- orthorhombic Ag1 Al1 F5 (Immm, No. 71): DFT (r2SCAN) electron density-of-states effective mass 9.7 m_e, conduction-band effective DOS at 300 K 7.5e+20 per cm³, hole mass 3.4 m_e, mdh* 8.9 m_e, effective density of states in the valence band at 300 K 6.7e+20 per cm³, splitting between the top valence band and the next same-spin band 0.40 eV
- Th2Zn17-type Pr2Fe17: DFT (r2SCAN) Pr site magnetic moment without 4f moments -0.35 μB